Calculated properties

## amorphous InGaZnO4 of low density (4.75 g/cm³), Ga atom (bonded to 5 O at 1.90 to 2.17 Å), defect-free, quenched sample 5
r²SCAN results
remark: such values missed their lab check; a learned potential made the glass
⁷¹Ga C_Q: -15.5 MHz
EFG tensor asymmetry: 0.22